We ran PBEsol on α-Al₄SiC₄ (element: Si) (remark: with PBEsol standing in) and found that its largest ²⁹Si shielding span is 3 ppm.

When a (010) slab of BaBe(AsO₄)F (Cc) is calculated with band alignment in G0W0 (on r2SCAN's bands), the IP (G0W0, most stable surface) is 9.60 eV and the G0W0 electron affinity of the most stable surface is 1.54 eV.